Calculated properties

We ran r2SCAN meta-GGA on Ba7HgTe7 [P4/nmm] and found that its energy of formation is -1.96 eV per atom.